First-principles data

r2SCAN, of the electrons alone, at long wavelengths predicts that KAuSe in Cmcm has a birefringence of 0.525 and an index of refraction (n) of 2.203.